Simulation summary

1. As<sub>2</sub>Ga<sub>3</sub>In<sub>2</sub>Sb<sub>3</sub> (R3m), +1% biaxial strain in the (10-10) plane: DFT (r2SCAN) frequency of the lowest Γ-point optical mode (negative values denote imaginary frequencies) 30.98 1/cm
2. Ru<sub>3</sub>Zr<sub>5</sub> (P4/mmm), -1.5% uniaxial strain along [110]: DFT (PBEsol) frequency of the lowest Γ-point optical mode (negative values denote imaginary frequencies) 61.22 1/cm
3. CdSe<sub>3</sub>TeZn<sub>3</sub> (Pmm2), +1.2% uniaxial strain along [010]: DFT (PBEsol) frequency of the lowest Γ-point optical mode (negative values denote imaginary frequencies) 44.72 1/cm
4. AsGaIn<sub>4</sub>P<sub>4</sub> (Imm2), on the lattice of In4GaP4Sb: DFT (r2SCAN) frequency of the lowest Γ-point optical mode (negative values denote imaginary frequencies) 51.37 1/cm
5. FeSi (Pm-3m), +1% biaxial strain in the (001) plane: HISS frequency of the lowest Γ-point optical mode (negative values denote imaginary frequencies) 327.3 1/cm
6. Cr3N2 (R-3m), -2.4% uniaxial strain along [1-100]: DFT (r2SCAN) frequency of the lowest Γ-point optical mode (negative values denote imaginary frequencies) 162.3 1/cm
7. Zr2C (P-31m): DFT (r2SCAN) frequency of the lowest Γ-point optical mode (negative values denote imaginary frequencies) 72.08 1/cm
8. BaCd<sub>2</sub>O<sub>3</sub> (P-3m1): MACE-MPA-0 (machine-learned potential) frequency of the lowest Γ-point optical mode (negative values denote imaginary frequencies) 60.27 1/cm
9. AlBP<sub>2</sub> (Pmn2<sub>1</sub>): DFT (PBEsol) frequency of the lowest Γ-point optical mode (negative values denote imaginary frequencies) 85.76 1/cm, mean κ<sub>lat</sub> (T = 300 K) 59.99 W/(m K), directionally averaged lattice thermal conductivity at 300 K without isotope scattering 60.82 W/(m K)
10. AlCo<sub>3</sub>V<sub>2</sub> (P4/mmm): PET-OMat-S (machine-learned potential) frequency of the lowest Γ-point optical mode (negative values denote imaginary frequencies) 139.7 1/cm
11. BaO<sub>6</sub>PtSe (P312): DFT (PBEsol) frequency of the lowest Γ-point optical mode (negative values denote imaginary frequencies) 90.09 1/cm, average electronic part of the relative permittivity 4.785, long-wavelength index of refraction (isotropic average) 2.187, optical anisotropy Δn (n<sub>e</sub> − n<sub>o</sub>) -0.453
12. CdMgO<sub>3</sub>Zn (P-3m1), -1% uniaxial strain along [0001]: DFT (PBEsol) frequency of the lowest Γ-point optical mode (negative values denote imaginary frequencies) 59.14 1/cm